AuAgIn (P63/mmc) by DFT-PBEsol → E_f -0.1 eV/atom
RuPdNi2Ge4 (ruthenium palladium nickel germanide) (Pm, #6) by DFT-PBE (remark: doubtful: it includes the strain energy of another functional's geometry) → E_f -0.3 eV/atom
SnGeTiSiO8 (Imm2) by DFT-r2SCAN → E_f -2.4 eV/atom
MgHg3S4 (Pm) by DFT-r2SCAN (remark: doubtful) → E_f -0.6 eV/atom
HfZrGe2O8 (Amm2) by MACE-MPA-0 (machine-learned potential) → E_f -2.5 eV/atom
TiMnSi (titanium manganese silicide) (Pnma, #62) by DFT-PBE → E_f -0.6 eV/atom
Hf3SnO8 (hafnium tin oxide) (P-43m, #215) by revPBE → E_f -2.8 eV/atom
CaPbTi2O6 (P4/mmm) by DFT-PBEsol → E_f -2.8 eV/atom